Calculated properties

crystal, symmetry, case, functional, result
MnCoSi, Pnma, -, PET-OMat-S (machine-learned potential), formation energy -0.47 eV per atom
BaSrFeRuO6, R-3m, 2 + 2 superlattice, DFT (PBEsol), formation energy -1.99 eV per atom
NbSiC2, Pmc21, -, PET-MAD-S 1.6 (machine-learned potential), elastic Debye temperature 627.8 K
Mg2Zn4S4TeSe, Cm, -, MACE-MPA-0 (machine-learned potential), formation energy -0.90 eV per atom
In3Ga3P4As2, C222, 2 + 2 superlattice, MACE-MPA-0 (machine-learned potential), volume 24.6 Å³ per atom
NaLiSc2S4, P3m1, 3 + 3 superlattice, mBJ, hole mass (harmonic mean over directions) 0.666 m_e; median energy of the optical transitions 5.627 eV
AgRhCo, Pmm2, -, DFT (r2SCAN), density of states within about 0.4 eV of the Fermi level 0.781 states/eV per atom; spin polarisation near the Fermi level -53.21 %; largest spin moment on one atom 2.168 μB
delafossite silver aluminate, R-3m, -, BLYP, electron effective mass 0.51 electron masses
MoWCr4, Pmma, 2 + 2 superlattice, DFT (PBEsol), density of states within about 0.4 eV of the Fermi level 1.317 states/eV per atom
MgTaPtAu, P4mm, 3 + 3 superlattice, OFR2, calculated band gap 0.00 eV
MgP2, I4122, -, DFT (r2SCAN), hole mass (harmonic mean over directions) 0.359 m_e; shear modulus (Hill average) 25.13 GPa; Young's modulus (Hill average) 64.64 GPa; elastic constant C11 62.16 GPa; elastic constant C12 45.47 GPa; elastic constant C13 34.14 GPa
Sn2Ge2SSe3, Pm, 4 + 4 superlattice, r2SCAN+rVV10, formation energy -0.35 eV per atom
NbZnCd2, P4/mmm, -, PBEsol+DMFT, largest lasting moment of a d shell in the paramagnet 0.202 μB; largest instantaneous moment of a d shell 1.827 μB; mass enhancement of the quasiparticles 1.181
Cs2Tl2NiPdSe4, Pmn21, 2 + 2 superlattice, DFT (PBEsol), volume 28.4 Å³ per atom
PtMn2Ni2, P4/m, 1 + 1 superlattice, DFT (r2SCAN), volume 13.0 Å³ per atom
SrCaO2, R-3m, 1 + 1 superlattice, hybrid DFT (HSE06), hole mass (harmonic mean over directions) 0.844 m_e